- LaAuGa₆ [P4/mmm, no. 123], +1% isotropic strain within the (100) plane: r2SCAN+rVV10 calculated energy gap 0.00 eV
- CsZnTlF₄ [I4mm, no. 107]: r²SCAN CBM effective mass 0.60 mₑ
- hcp ruthenium [P6₃/mmc, no. 194], -2% uniaxial strain parallel to [11̄00]: MS-PBEl (remark: doubtful) energy relative to the unstrained structure 10.09 meV per atom
- SiSe₂ (silicon diselenide) [Ibam, no. 72], at p = 6 GPa: optB86b-vdW calculated smallest direct gap 1.433 eV